DFT results

DFT-PBE predicts that Hf3Rh3SiGe2 in P-6, #174 (remark: doubtful: the cell and its end members may not have kept one structure) has a mixing enthalpy with respect to P-62m HfRhGe and P-62m HfRhSi of -0.938 meV per atom.